{"formula": "C on Si's site with added H near the interface of SiO2 on the polar faces of 4H-SiC", "case": "3.8 Å into the 4H-SiC from interface 2, the C face, (000-1), of 4H-SiC against SiO2", "xc": "HSE06", "remark": "one site in one model; the passivant doesn't stay bonded at the defect; not checked against measurements", "passivation reaction energy (negative if exothermic) exchanging atoms with H2 molecules (Fermi level at mid-gap of 4H-SiC) [eV]": 0.39}